Compound; System; Theory; Remark; Result
layered hexagonal (held flat) AlN with Ca on 8.33% of the cation sites and Si on 8.33% of the cation sites; stress-free, one quasi-random Al40Ca4Si4N48 cell; r2SCAN+rVV10; -; "volume per cation site 20.20 Å³; c/a ratio 1.252"
titanium-doped HfO₂ in the polar Pca2_1 phase, Ti on 6.25% of cation sites; (111) layer biaxially strained by +1%, one Hf₃₀Ti₂O₆₄ quasirandom cell, no configurational averaging; r2SCAN+rVV10; -; "volume per cation site 33.21 Å³; mean polar displacement of the anions from their fluorite sites 0.269 Å; mean in-plane stress (positive if tensile) 3.2 GPa"
O-doped wurtzite GaN with O on 12.5% of anion sites and charge-compensating vacancies on 4.17% of cation sites; no applied stress or strain, modeled with a Ga₄₆N₄₂O₆ cell; r2SCAN+rVV10; -; "volume per cation site 22.55 Å³; c/a ratio 1.627; mean internal parameter u 0.3774"
Mg-substituted Pbca Hf₀.₅Zr₀.₅O₂ (antipolar orthorhombic), Mg/(all cations) = 3.12%, compensating O vacancy site fraction = 1.56%; on a (001) polar-phase template at 0% epitaxial strain, in its own energetically favored orientation, one Zr₁₆Hf₁₅MgO₆₃ quasirandom configuration; r2SCAN+rVV10; -; "volume per cation site 33.44 Å³; mean in-plane stress (positive if tensile) 1.6 GPa"
wz-GaN with a cation-site Sc concentration of 41.7%; (0001) film, +3% biaxial strain, one Ga₂₈Sc₂₀N₄₈ SQS, lowest-barrier unconstrained switching path found, 48 f.u.; r2SCAN+rVV10; -; "volume per cation site (at the transition state) 24.90 Å³; c/a ratio (at the transition state) 1.421; calculated band gap (at the transition state) 2.23 eV"
t-Hf₀.₅Zr₀.₅O₂:Eu (P42/nmc) with 18.8% Eu on the cation sublattice and 4.69% charge-compensating V_O on the O sublattice; relaxed lattice parameters and positions (zero stress), one Hf₁₃Zr₁₃Eu₆O₆₁ SQS, no configurational averaging; r2SCAN+rVV10; "the tetragonal cell is distorted, and is tetragonal only on average; nearer to cubic than to tetragonal"; volume per cation site 34.24 Å³
ZrO₂ in the polar orthorhombic Pca2_1 structure with Ga replacing 3.12% and Sc replacing 3.12% of the cations, charge-balanced by vacancies on 1.56% of the O sites; stress-free, one Zr₃₀GaScO₆₃ SQS, homogeneous ferroelectric reversal along the tetragonal-mediated path; r2SCAN+rVV10; -; "volume per cation site (at the transition state) 33.91 Å³; calculated band gap (at the transition state) 4.01 eV"
ZrO₂ in the polar orthorhombic Pca2_1 structure with La replacing 6.25% and Ge replacing 3.12% of the cations, charge-balanced by vacancies on 1.56% of the O sites; fully relaxed, one Zr₂₉La₂GeO₆₃ SQS, uniform shift-across (SA) switching path through Pbcm, O passing through the cation planes; r2SCAN+rVV10; -; "volume per cation site (at the transition state) 33.82 Å³; calculated band gap (at the transition state) 3.82 eV"
wz-Al₀.₇₅Sc₀.₂₅N with a cation-site La concentration of 16.7%; biaxially strained (0%) (0001) film, single Al₂₈Sc₁₂La₈N₄₈ SQS, coherent polarization reversal through the layered hexagonal phase; r2SCAN+rVV10; -; "volume per cation site (at the transition state) 24.30 Å³; c/a ratio (at the transition state) 1.475; calculated band gap (at the transition state) 1.88 eV"
wz-AlN with a cation-site La concentration of 16.7%; biaxially strained (+1%) (0001) film, single Al₄₀La₈N₄₈ SQS, coherent polarization reversal through the layered hexagonal phase; r2SCAN+rVV10; -; "volume per cation site (at the transition state) 23.30 Å³; c/a ratio (at the transition state) 1.528; calculated band gap (at the transition state) 2.44 eV"
wz-ZnO with a cation-site Mg concentration of 66.7%; (0001) film, -2% biaxial strain, one Mg₃₂Zn₁₆O₄₈ SQS, lowest-barrier unconstrained switching path found, 48 f.u.; r2SCAN+rVV10; -; "volume per cation site (at the transition state) 23.45 Å³; c/a ratio (at the transition state) 1.665; calculated band gap (at the transition state) 2.91 eV"
wz-GaN with a cation-site Sc concentration of 25%; (0001) film, -3% biaxial strain, one Ga₃₆Sc₁₂N₄₈ SQS, lowest-barrier unconstrained switching path found, 48 f.u.; r2SCAN+rVV10; -; "volume per cation site (at the transition state) 23.73 Å³; c/a ratio (at the transition state) 1.722; calculated band gap (at the transition state) 2.84 eV"
wz-AlN with a cation-site In concentration of 33.3%; (0001) layer biaxially strained by -3%, one Al₃₂In₁₆N₄₈ quasirandom cell, no configurational averaging; r2SCAN+rVV10; -; "volume per cation site 22.78 Å³; c/a ratio 1.692; mean internal parameter u 0.3706; mean in-plane stress (positive if tensile) -13.0 GPa"
NaCl-type AlN with 12.5% Ca and 12.5% Ti substitution on the cation sublattice; relaxed lattice parameters and positions (zero stress), one Al₃₆Ca₆Ti₆N₄₈ SQS, no configurational averaging; r2SCAN+rVV10; -; volume per cation site 18.29 Å³
silicon-doped ZrO₂ in the polar Pca2_1 phase, Si on 3.12% of cation sites; fully relaxed, one Zr₃₁SiO₆₄ SQS, uniform shift-across (SA) switching path through Pbcm, O passing through the cation planes; r2SCAN+rVV10; -; "volume per cation site (at the transition state) 33.05 Å³; calculated band gap (at the transition state) 4.30 eV"
ZrO₂ in the polar orthorhombic Pca2_1 structure with Gd replacing 12.5% and Ti replacing 6.25% of the cations, charge-balanced by vacancies on 3.12% of the O sites; relaxed lattice parameters and positions (zero stress), one Zr₂₆Gd₄Ti₂O₆₂ SQS, no configurational averaging; r2SCAN+rVV10; the polar phase is strongly distorted; "volume per cation site 34.32 Å³; mean polar displacement of the anions from their fluorite sites 0.211 Å"